Relaxed structures from a DFT study of interstitial O at the Si core of the Frank partial of vacancy type in SiC (P63mc)

They can include metastable forms and reference structures, such as a clean host or a free molecule. Learned potentials proposed many of the starting structures, and made any amorphous part.

The defect in the dipole's cell (C360OSi360, charge +1, net moment 1 μB), relaxed in r2SCAN:
721
Lattice="15.9459 -19.0004 0.0069 16.0182 19.0004 0.1043 0 0 12.3107" pbc="T T T"
C 14.194 -6.492 0.045
C 19.482 -6.547 0.061
Si 15.98 -5.932 0.059
Si 21.236 -5.866 0.067
C 16.026 -4.061 0.088
C 21.251 -4.003 0.077
C 10.708 -3.709 0.061
Si 17.787 -3.439 0.089
Si 12.547 -3.337 0.091
Si 22.985 -3.324 0.083
C 17.858 -1.565 0.117
C 23.06 -1.46 0.119
Si 16.119 -0.935 0.132
Si 21.282 -0.922 0.122
C 21.203 0.916 0.112
Si 19.485 1.558 0.124
C 8.988 2.865 0.115
C 24.684 3.134 0.107
C 14.287 3.41 0.144
C 19.476 3.428 0.111
Si 10.732 3.746 0.144
Si 21.231 4 0.1
Si 16.023 4.058 0.128
C 10.688 5.605 0.109
Si 7.121 5.748 0.064
C 16.008 5.931 0.107
C 21.27 5.857 0.089
Si 12.457 6.373 0.109
Si 17.767 6.573 0.099
C 7.129 7.656 0.064
C 12.469 8.252 0.092
C 17.769 8.465 0.085
Si 10.661 8.679 0.085
Si 15.993 9.076 0.086
C 10.666 10.563 0.071
C 12.687 -1.512 0.166
Si 10.978 -0.87 0.221
C 16.112 0.93 0.155
Si 14.378 1.55 0.183
C 11.04 0.918 0.278
Si 24.277 1.369 0.306
Si 9.221 1.024 0.389
Si 6.361 0.231 1.225
C 8 -3.319 1.408
Si 4.465 -2.306 1.427
C 4.499 -0.357 1.356
C 16.793 -16.753 1.488
C 18.622 -14.199 1.526
C 13.237 -14.041 1.518
Si 15.037 -13.487 1.526
Si 20.412 -13.516 1.549
C 15.043 -11.572 1.548
C 9.734 -11.1 1.527
Si 13.287 -10.825 1.542
C 7.947 -8.387 1.507
Si 11.514 -8.149 1.541
C 6.167 -5.674 1.481
Si 7.972 -5.224 1.465
C 2.635 -2.902 1.459
Si 0.817 0.325 1.453
C 6.352 2.286 1.481
Si 2.676 2.881 1.48
C 20.404 -11.585 1.573
Si 18.611 -10.995 1.563
C 18.6 -9.096 1.578
C 13.266 -8.935 1.556
C 23.928 -8.745 1.602
Si 16.83 -8.458 1.574
Si 22.12 -8.306 1.594
C 16.844 -6.57 1.595
C 22.121 -6.437 1.604
C 11.519 -6.268 1.556
Si 18.609 -5.939 1.602
Si 13.338 -5.834 1.586
Si 23.87 -5.718 1.609
C 18.644 -4.065 1.623
C 13.395 -3.985 1.626
C 23.85 -3.901 1.61
Si 15.178 -3.42 1.632
Si 20.391 -3.407 1.625
Si 9.818 -3.012 1.603
Si 25.5 -2.988 1.597
C 29.13 -2.943 1.603
Si 24.218 -1.119 1.59
C 30.925 -0.311 1.588
C 25.312 0.43 1.559
Si 27.22 0.533 1.592
Si 22.156 1.536 1.592
C 27.376 2.514 1.609
Si 29.199 3.029 1.612
Si 8.039 3.308 1.629
C 22.078 3.384 1.639
Si 23.861 3.832 1.637
C 8.03 5.219 1.615
C 23.929 5.666 1.631
C 18.638 5.934 1.639
Si 25.752 6.005 1.624
Si 9.778 6.097 1.641
Si 15.123 6.536 1.644
Si 20.412 6.511 1.632
C 9.798 7.981 1.626
Si 7.984 8.375 1.605
C 15.125 8.422 1.628
C 20.418 8.393 1.62
Si 23.994 8.725 1.619
Si 13.331 8.937 1.628
Si 18.656 9.078 1.621
C 13.324 10.837 1.613
C 18.645 10.976 1.608
Si 11.516 11.29 1.611
Si 22.204 11.417 1.606
Si 16.862 11.63 1.609
C 11.506 13.206 1.607
C 16.847 13.554 1.596
Si 13.229 14.074 1.603
Si 18.645 14.172 1.586
Si 14.993 16.745 1.585
C 15.269 -1.555 1.671
C 20.46 -1.545 1.66
Si 13.543 -0.916 1.703
Si 18.708 -0.936 1.661
C 13.561 0.925 1.733
C 18.688 0.93 1.678
Si 16.949 1.564 1.689
C 11.676 3.321 1.694
C 16.889 3.44 1.667
Si 13.405 3.99 1.679
Si 18.633 4.059 1.655
C 13.37 5.841 1.651
C 9.947 -1.18 1.789
Si 11.823 1.507 1.792
C 8.763 -0.07 2.039
C 7.284 -0.562 2.61
Si 7.184 -2.511 2.903
Si 3.577 0.306 2.93
C 14.053 -16.693 3.035
Si 15.886 -16.096 3.034
Si 8.848 -7.848 3.045
C 8.833 -5.95 3.022
Si 5.317 -4.947 3.014
C 5.35 -3.003 2.975
C 1.731 -0.326 2.978
C 3.592 2.238 3.009
Si 5.41 2.909 3.03
C 15.919 -14.173 3.059
Si 17.719 -13.554 3.069
Si 12.385 -13.298 3.063
C 17.72 -11.637 3.095
C 12.385 -11.388 3.078
Si 15.946 -10.969 3.091
Si 21.267 -10.884 3.121
Si 10.639 -10.569 3.069
C 15.937 -9.075 3.107
C 21.254 -8.996 3.128
C 10.601 -8.679 3.075
Si 14.178 -8.368 3.101
Si 19.475 -8.434 3.123
Si 24.802 -8.044 3.145
C 14.195 -6.491 3.122
C 19.483 -6.546 3.139
C 24.805 -6.172 3.146
Si 15.981 -5.932 3.137
Si 21.237 -5.866 3.145
Si 10.661 -5.573 3.094
Si 26.526 -5.271 3.147
C 10.708 -3.709 3.138
Si 22.997 -3.322 3.149
C 26.498 -3.333 3.141
Si 28.172 -2.341 3.137
C 23.171 -1.422 3.147
C 28.1 -0.273 3.118
Si 29.985 0.355 3.125
Si 24.595 1.236 3.143
C 5.386 4.873 3.081
Si 7.12 5.747 3.142
C 7.129 7.655 3.141
C 10.666 10.56 3.148
C 21.306 10.85 3.146
Si 19.541 11.587 3.144
C 14.155 13.49 3.141
C 19.532 13.507 3.128
Si 15.937 14.183 3.134
C 15.914 16.114 3.122
Si 17.739 16.749 3.103
C 16.028 -4.062 3.165
C 21.256 -3.998 3.157
Si 17.79 -3.438 3.166
Si 12.546 -3.338 3.168
C 17.86 -1.565 3.195
C 12.685 -1.513 3.243
Si 16.121 -0.937 3.21
Si 21.369 -0.908 3.175
C 16.12 0.929 3.229
C 21.339 0.927 3.197
Si 19.566 1.554 3.203
C 8.987 2.865 3.192
C 24.697 3.081 3.151
Si 26.553 3.325 3.155
C 14.289 3.41 3.22
C 19.491 3.423 3.192
Si 10.731 3.745 3.221
Si 21.243 3.992 3.186
Si 16.026 4.057 3.204
C 26.602 5.244 3.16
C 10.688 5.605 3.186
C 16.008 5.93 3.184
C 21.275 5.854 3.173
Si 23.069 6.343 3.165
Si 12.457 6.373 3.186
Si 17.767 6.573 3.176
C 23.076 8.212 3.16
C 12.469 8.252 3.17
C 17.769 8.464 3.162
Si 10.661 8.678 3.163
Si 21.32 8.962 3.157
Si 15.992 9.076 3.163
C 15.978 10.98 3.15
Si 14.18 11.546 3.15
Si 10.976 -0.87 3.298
Si 14.383 1.55 3.258
C 11.038 0.918 3.355
Si 9.22 1.024 3.467
Si 6.361 0.231 4.303
C 4.499 -0.357 4.433
Si 7.972 -5.224 4.543
C 7.999 -3.319 4.485
C 2.635 -2.902 4.537
Si 4.464 -2.306 4.505
Si 0.802 0.324 4.529
C 16.79 -16.754 4.566
C 18.622 -14.2 4.604
C 13.239 -14.038 4.596
Si 15.038 -13.486 4.602
Si 20.411 -13.517 4.627
C 15.045 -11.571 4.625
C 9.732 -11.098 4.605
Si 18.611 -10.995 4.64
Si 13.288 -10.823 4.62
C 13.266 -8.933 4.634
C 7.947 -8.383 4.585
Si 11.514 -8.148 4.62
C 11.519 -6.267 4.634
C 6.167 -5.673 4.559
C 25.365 0.422 4.643
C 6.352 2.286 4.559
Si 2.673 2.879 4.557
C 20.404 -11.587 4.652
C 18.6 -9.096 4.656
C 23.927 -8.748 4.681
Si 16.831 -8.457 4.652
Si 22.12 -8.307 4.672
C 16.845 -6.568 4.673
C 22.12 -6.437 4.682
Si 18.611 -5.936 4.68
Si 13.338 -5.834 4.664
Si 23.868 -5.715 4.684
C 18.648 -4.062 4.699
C 13.395 -3.986 4.703
C 23.848 -3.894 4.688
Si 15.177 -3.42 4.708
Si 20.398 -3.4 4.698
Si 9.818 -3.012 4.681
Si 25.501 -2.981 4.687
C 29.118 -2.936 4.677
C 15.265 -1.556 4.744
C 20.497 -1.535 4.713
Si 24.24 -1.106 4.682
Si 18.731 -0.936 4.725
C 30.906 -0.308 4.659
Si 27.247 0.519 4.666
C 18.712 0.929 4.74
C 27.381 2.52 4.684
Si 29.199 3.031 4.684
Si 8.039 3.308 4.706
C 16.891 3.439 4.741
C 22.093 3.357 4.726
Si 23.874 3.801 4.696
Si 18.634 4.057 4.729
C 8.03 5.219 4.693
C 23.933 5.648 4.693
C 13.37 5.841 4.728
C 18.638 5.933 4.714
Si 25.753 6.006 4.701
Si 9.777 6.096 4.718
Si 15.123 6.536 4.72
Si 20.409 6.515 4.706
C 9.798 7.98 4.703
Si 7.984 8.373 4.683
C 15.124 8.423 4.705
C 20.416 8.396 4.696
Si 23.995 8.731 4.697
Si 13.33 8.938 4.705
Si 18.655 9.079 4.697
C 13.322 10.84 4.69
C 18.644 10.977 4.686
Si 11.513 11.295 4.685
Si 22.204 11.418 4.683
Si 16.862 11.631 4.686
C 11.5 13.215 4.679
C 16.848 13.554 4.673
Si 13.224 14.082 4.677
Si 18.645 14.172 4.664
Si 14.982 16.751 4.66
Si 13.541 -0.916 4.778
C 13.56 0.925 4.805
Si 22.218 1.504 4.804
Si 16.962 1.562 4.755
C 11.675 3.321 4.77
Si 13.405 3.989 4.755
C 9.947 -1.18 4.867
Si 11.823 1.507 4.867
C 8.762 -0.07 5.116
C 7.284 -0.562 5.688
Si 7.184 -2.511 5.98
Si 3.577 0.306 6.006
C 14.049 -16.694 6.114
Si 15.884 -16.096 6.11
C 15.918 -14.174 6.137
Si 17.719 -13.554 6.146
Si 12.384 -13.297 6.137
Si 10.638 -10.569 6.147
Si 8.848 -7.848 6.124
C 8.833 -5.95 6.101
Si 5.317 -4.947 6.091
C 5.35 -3.003 6.053
C 1.73 -0.326 6.052
Si 24.497 1.257 6.076
C 3.592 2.238 6.086
Si 5.41 2.909 6.107
C 17.72 -11.637 6.173
C 12.385 -11.387 6.155
Si 15.945 -10.969 6.168
Si 21.267 -10.884 6.199
C 15.936 -9.076 6.186
C 21.254 -8.996 6.206
C 10.601 -8.68 6.153
Si 14.178 -8.368 6.179
Si 19.475 -8.435 6.201
Si 24.802 -8.044 6.222
C 14.195 -6.491 6.201
C 19.482 -6.546 6.218
C 24.805 -6.172 6.223
Si 15.98 -5.932 6.214
Si 21.236 -5.866 6.221
Si 10.661 -5.573 6.172
Si 26.525 -5.271 6.225
C 16.028 -4.062 6.242
C 21.254 -3.998 6.234
C 10.708 -3.709 6.216
Si 17.789 -3.439 6.24
Si 12.546 -3.338 6.246
Si 22.992 -3.32 6.226
C 26.496 -3.335 6.23
Si 28.168 -2.34 6.216
C 23.159 -1.42 6.227
C 28.085 -0.273 6.217
Si 29.978 0.355 6.202
C 24.699 3.09 6.224
Si 26.545 3.326 6.223
C 5.386 4.872 6.159
C 26.603 5.245 6.236
Si 7.12 5.747 6.22
C 21.271 5.86 6.242
Si 23.068 6.341 6.229
C 7.129 7.655 6.22
C 23.076 8.211 6.232
C 12.469 8.252 6.247
C 17.769 8.465 6.239
Si 10.661 8.678 6.24
Si 21.32 8.961 6.233
Si 15.992 9.076 6.241
C 10.666 10.56 6.224
C 21.306 10.85 6.223
C 15.978 10.98 6.227
Si 14.179 11.546 6.226
Si 19.541 11.587 6.221
C 14.155 13.49 6.214
C 19.532 13.507 6.205
Si 15.937 14.183 6.209
C 15.913 16.114 6.196
Si 17.739 16.748 6.178
C 17.858 -1.565 6.254
C 12.685 -1.512 6.32
Si 16.12 -0.936 6.277
Si 21.352 -0.911 6.26
C 16.116 0.929 6.293
C 21.272 0.921 6.316
Si 14.381 1.55 6.328
Si 19.53 1.554 6.291
C 8.987 2.865 6.27
C 14.288 3.41 6.296
C 19.482 3.425 6.268
Si 10.731 3.745 6.298
Si 21.234 4.001 6.254
Si 16.025 4.057 6.278
C 10.688 5.605 6.264
C 16.007 5.931 6.26
Si 12.457 6.373 6.263
Si 17.767 6.573 6.251
Si 10.976 -0.87 6.375
C 11.039 0.918 6.432
Si 9.22 1.024 6.544
Si 6.361 0.23 7.38
C 4.499 -0.357 7.51
C 16.791 -16.753 7.642
C 6.167 -5.674 7.637
Si 7.972 -5.224 7.621
C 8 -3.319 7.563
C 2.635 -2.903 7.613
Si 4.465 -2.306 7.582
Si 0.814 0.325 7.603
C 6.352 2.286 7.636
Si 2.675 2.88 7.634
C 18.622 -14.199 7.682
C 13.234 -14.043 7.674
Si 15.035 -13.488 7.678
Si 20.412 -13.516 7.706
C 15.043 -11.573 7.702
C 20.404 -11.586 7.731
C 9.733 -11.102 7.684
Si 18.611 -10.995 7.718
Si 13.287 -10.825 7.698
C 18.6 -9.096 7.734
C 13.266 -8.935 7.712
Si 16.83 -8.459 7.731
C 7.946 -8.387 7.663
Si 22.12 -8.305 7.749
Si 11.514 -8.149 7.698
C 11.519 -6.268 7.712
Si 13.338 -5.834 7.741
C 29.127 -2.941 7.749
C 30.918 -0.311 7.728
C 25.245 0.453 7.725
Si 27.178 0.54 7.734
Si 23.857 3.828 7.747
C 16.847 13.554 7.75
Si 18.645 14.172 7.741
Si 14.99 16.745 7.734
C 23.927 -8.745 7.76
C 16.843 -6.57 7.751
C 22.12 -6.437 7.76
Si 18.608 -5.94 7.759
Si 23.868 -5.717 7.759
C 18.64 -4.067 7.777
C 13.395 -3.985 7.78
C 23.846 -3.899 7.765
Si 15.178 -3.419 7.785
Si 20.387 -3.41 7.773
Si 9.818 -3.012 7.759
Si 25.496 -2.984 7.774
C 15.269 -1.555 7.819
C 20.449 -1.55 7.771
Si 24.206 -1.116 7.772
Si 18.698 -0.936 7.793
C 18.661 0.929 7.814
Si 16.932 1.564 7.829
C 27.367 2.513 7.758
Si 29.192 3.027 7.754
Si 8.04 3.308 7.784
C 11.675 3.321 7.847
C 16.883 3.441 7.818
C 22.066 3.392 7.796
Si 13.405 3.99 7.832
Si 18.627 4.061 7.804
C 8.03 5.219 7.771
C 23.926 5.663 7.76
C 13.37 5.841 7.805
C 18.636 5.936 7.791
Si 25.751 6.002 7.776
Si 9.778 6.096 7.796
Si 15.123 6.535 7.797
Si 20.41 6.514 7.782
C 9.798 7.981 7.781
Si 7.984 8.374 7.761
C 15.125 8.421 7.783
C 20.417 8.395 7.774
Si 23.994 8.724 7.774
Si 13.331 8.937 7.782
Si 18.655 9.079 7.775
C 13.324 10.837 7.767
C 18.644 10.977 7.763
Si 11.516 11.289 7.76
Si 22.204 11.417 7.761
Si 16.862 11.63 7.763
C 11.506 13.205 7.751
Si 13.228 14.074 7.751
C 9.948 -1.179 7.945
Si 13.543 -0.916 7.854
C 13.561 0.926 7.88
Si 11.823 1.507 7.943
Si 22.098 1.546 7.889
C 8.764 -0.07 8.194
C 7.285 -0.561 8.766
Si 24.245 1.369 9.036
C 5.35 -3.003 9.13
Si 7.184 -2.511 9.058
C 1.733 -0.325 9.129
Si 3.58 0.306 9.083
C 14.051 -16.694 9.189
Si 15.893 -16.092 9.187
C 15.917 -14.174 9.214
Si 17.72 -13.554 9.224
Si 12.377 -13.304 9.212
C 12.383 -11.393 9.234
Si 15.943 -10.972 9.246
Si 10.636 -10.572 9.226
C 10.601 -8.682 9.231
Si 8.848 -7.85 9.201
C 8.833 -5.951 9.178
Si 10.661 -5.573 9.25
Si 5.317 -4.948 9.169
C 3.593 2.238 9.163
Si 5.411 2.909 9.185
C 5.387 4.873 9.236
C 17.719 -11.637 9.251
Si 21.268 -10.881 9.278
C 15.935 -9.078 9.264
C 21.256 -8.99 9.286
Si 14.178 -8.369 9.257
Si 19.475 -8.435 9.279
Si 24.8 -8.04 9.302
C 14.194 -6.492 9.278
C 19.482 -6.547 9.296
C 24.807 -6.164 9.302
Si 15.979 -5.932 9.292
Si 21.235 -5.867 9.299
Si 26.536 -5.292 9.295
C 16.025 -4.062 9.32
C 21.249 -4.004 9.314
C 10.709 -3.709 9.294
Si 17.786 -3.439 9.319
C 26.519 -3.361 9.296
Si 12.547 -3.337 9.323
Si 22.982 -3.322 9.294
Si 28.187 -2.375 9.288
C 17.855 -1.565 9.338
C 23.054 -1.457 9.262
Si 21.273 -0.924 9.305
C 28.094 -0.283 9.265
Si 30.032 0.364 9.264
C 8.988 2.865 9.348
C 24.677 3.128 9.272
Si 26.516 3.308 9.277
C 19.47 3.43 9.347
Si 21.226 4.006 9.337
C 26.6 5.228 9.318
C 10.689 5.605 9.342
Si 7.121 5.748 9.298
C 16.007 5.931 9.338
C 21.267 5.86 9.327
Si 23.068 6.332 9.313
Si 12.457 6.373 9.341
Si 17.766 6.574 9.33
C 7.129 7.656 9.297
C 23.076 8.205 9.313
C 12.469 8.252 9.325
C 17.769 8.465 9.317
Si 10.661 8.679 9.317
Si 21.32 8.959 9.311
Si 15.993 9.076 9.318
C 10.665 10.563 9.301
C 21.306 10.848 9.301
C 15.979 10.979 9.305
Si 14.18 11.543 9.303
Si 19.541 11.586 9.299
C 14.156 13.487 9.292
C 19.532 13.507 9.283
Si 15.938 14.181 9.287
C 15.916 16.114 9.274
Si 17.742 16.748 9.256
C 12.688 -1.511 9.398
Si 16.116 -0.934 9.359
C 16.105 0.931 9.376
C 21.174 0.914 9.363
Si 14.374 1.551 9.409
Si 19.465 1.559 9.358
C 14.285 3.41 9.374
Si 10.732 3.746 9.376
Si 16.021 4.058 9.357
Si 10.978 -0.87 9.453
C 11.041 0.919 9.51
Si 9.222 1.024 9.622
Si 6.362 0.231 10.458
C 8 -3.319 10.641
C 4.5 -0.357 10.588
C 16.793 -16.753 10.72
C 7.946 -8.388 10.74
C 6.167 -5.674 10.715
Si 7.972 -5.224 10.699
C 2.635 -2.902 10.691
Si 4.465 -2.306 10.66
Si 0.821 0.325 10.681
C 6.353 2.286 10.714
Si 2.678 2.881 10.712
C 18.622 -14.199 10.759
C 13.224 -14.056 10.751
Si 15.035 -13.495 10.757
Si 20.412 -13.516 10.783
C 15.039 -11.579 10.78
C 20.404 -11.586 10.807
C 9.729 -11.108 10.761
Si 18.61 -10.995 10.796
Si 13.285 -10.827 10.775
C 18.599 -9.097 10.812
C 13.265 -8.936 10.789
C 23.929 -8.745 10.836
Si 16.83 -8.459 10.808
Si 22.127 -8.294 10.827
Si 11.514 -8.149 10.775
C 16.842 -6.57 10.828
C 22.136 -6.415 10.837
C 11.519 -6.268 10.789
Si 18.606 -5.939 10.836
Si 13.338 -5.834 10.819
Si 23.888 -5.674 10.839
C 23.897 -3.815 10.842
Si 9.818 -3.012 10.836
Si 25.594 -2.982 10.84
C 29.132 -2.946 10.83
O 25.399 -1.332 10.841
Si 23.8 -0.904 10.843
C 30.922 -0.308 10.811
Si 27.562 0.547 10.828
C 23.806 0.874 10.84
C 27.324 2.456 10.839
Si 29.213 3.021 10.839
Si 23.861 3.787 10.848
C 8.031 5.219 10.848
Si 7.984 8.375 10.838
C 13.325 10.836 10.845
C 18.644 10.977 10.841
Si 11.517 11.288 10.84
Si 22.204 11.416 10.839
Si 16.862 11.63 10.841
C 11.506 13.203 10.834
C 16.847 13.553 10.828
Si 13.231 14.067 10.831
Si 18.645 14.172 10.819
Si 14.996 16.744 10.814
C 18.638 -4.066 10.855
C 13.395 -3.985 10.858
Si 15.178 -3.419 10.864
Si 20.384 -3.41 10.854
C 15.27 -1.554 10.902
C 20.453 -1.547 10.87
Si 13.543 -0.915 10.935
Si 18.696 -0.936 10.882
C 18.647 0.929 10.901
Si 22.026 1.5 10.88
Si 16.923 1.564 10.915
Si 8.04 3.308 10.862
C 11.675 3.321 10.926
C 22.071 3.347 10.87
C 16.88 3.441 10.898
Si 13.405 3.99 10.912
Si 18.622 4.063 10.885
C 23.923 5.636 10.851
C 13.37 5.841 10.884
C 18.635 5.937 10.871
Si 25.746 5.993 10.855
Si 9.778 6.097 10.873
Si 15.124 6.535 10.877
Si 20.408 6.517 10.863
C 9.798 7.982 10.859
C 15.125 8.421 10.861
C 20.417 8.396 10.853
Si 23.993 8.723 10.852
Si 13.332 8.936 10.861
Si 18.655 9.079 10.854
C 9.949 -1.179 11.022
C 13.561 0.926 10.964
Si 11.823 1.507 11.024
C 8.764 -0.07 11.272
C 7.285 -0.562 11.843
Si 7.185 -2.511 12.136
Si 5.317 -4.947 12.246
C 5.35 -3.003 12.208
C 1.734 -0.325 12.209
Si 3.58 0.306 12.162
C 3.594 2.238 12.241
C 14.055 -16.694 12.27
Si 15.895 -16.092 12.267
C 15.918 -14.173 12.292
Si 17.72 -13.553 12.301
Si 12.379 -13.302 12.297
C 17.719 -11.637 12.328
C 12.383 -11.392 12.31
Si 15.944 -10.972 12.324
Si 10.637 -10.572 12.301
C 15.935 -9.078 12.34
C 10.601 -8.682 12.307
Si 14.178 -8.369 12.334
Si 8.848 -7.849 12.278
C 8.833 -5.951 12.255
Si 10.661 -5.573 12.327
Si 5.411 2.91 12.262
C 5.387 4.873 12.314
Si 17.742 16.748 12.335
Si 21.268 -10.881 12.353
C 21.256 -8.99 12.358
Si 19.475 -8.434 12.355
Si 24.801 -8.04 12.375
C 24.807 -6.164 12.376
Si 26.538 -5.291 12.386
C 26.522 -3.36 12.381
Si 28.194 -2.376 12.374
C 28.122 -0.285 12.377
Si 30.042 0.362 12.37
Si 26.523 3.312 12.409
C 26.602 5.231 12.389
Si 23.069 6.332 12.393
C 23.076 8.205 12.39
Si 21.321 8.959 12.39
C 21.306 10.848 12.38
C 15.979 10.979 12.383
Si 14.18 11.544 12.383
Si 19.541 11.586 12.377
C 14.156 13.487 12.373
C 19.532 13.507 12.361
Si 15.938 14.181 12.366
C 15.916 16.114 12.353
